{"compound": "amorphous Ga-Zn oxide (Ga:Zn = 1:2)", "system": "O atom (bonded to 1 Ga and 3 Zn; 3.76 Å from the defect) at an O vacancy holding one H (charge -1; as H on metal; the missing O was bonded to 1 Ga and 2 Zn; nearest metals Zn at 1.3 Å, Zn at 2.0 Å, Ga at 2.7 Å, Ga at 3.2 Å and Ga at 3.4 Å)", "method": "r2SCAN", "remark": "not checked against measurements; a learned potential made the glass; metals trap two of the electrons, and in HSE06 such forms are almost never as stable as charge +1; without the cell's charged background, about 0.2 eV higher per unit of positive charge; with the core hole its sign may differ", "initial-state O 1s binding-energy shift (relative to its element's mean in the defect-free film) [eV]": -0.03, "initial-state O 1s binding-energy shift (relative to the same atom without the defect) [eV]": -0.03}